LAK gives monoclinic Pt4SiGe3 in Pm (ε_biax = +2% in the (001) plane) a density of states within about 0.2 eV of the Fermi level of 0.232 states/eV per atom.